Calculated properties

At the r2SCAN level, Ni2Al3Si in R3m shows a magnetic moment of 0.0 μ_B/atom.
At the r²SCAN+rVV10 level, Sn2CdO5 in Cmcm, no. 63 shows a magnetic moment of 0.0 μ_B/atom.
According to r2SCAN, AlNaTe2 in C2/c, no. 15 has a magnetic moment of 0.0 μ_B/atom.
According to r2SCAN, Zn3Cu4Si in R-3m, no. 166 has a magnetic moment of 0.0 μ_B/atom.
According to r²SCANh, CaGa4O7 in C2/c has a magnetic moment of 0.0 μ_B/atom.
At the r²SCAN+rVV10 level, Cd2GeTe2Se in R3m shows a magnetic moment of 0.0 μ_B/atom.
According to r2SCAN, CdPdMg4Ca in Cmcm, no. 63 has a magnetic moment of 0.0 μ_B/atom.
According to r²SCAN+rVV10, Sn3As2Te in P-3m1, no. 164 has a magnetic moment of 0.0 μ_B/atom.
At the PBEsol level, Zr2Hf14C9 in P3m1, no. 156 shows a magnetic moment of 0.0 μ_B/atom.
According to r²SCANh, SrGa2Te4 in Fddd has a magnetic moment of 0.0 μ_B/atom.
According to r2SCAN, MoNbGeSi3 in P4mm, no. 99 has a magnetic moment of 0.0 μ_B/atom.
According to r2SCAN, potassium metavanadate in Pma2, no. 28 has a magnetic moment of 0.0 μ_B/atom.
According to r2SCAN, Mo7V in P4/mmm, no. 123 has a magnetic moment of 0.0 μ_B/atom.
At the r2SCAN level, Cs4Al2O4(O2) in P2/m shows a magnetic moment of 0.0 μ_B/atom.
At the r2SCAN level, Co3CuO7 in P-1, no. 2 shows a magnetic moment of 0.4 μ_B/atom.
At the r²SCAN+rVV10 level, antiperovskite Sr3GeO in Pnma, no. 62 shows a magnetic moment of 0.0 μ_B/atom.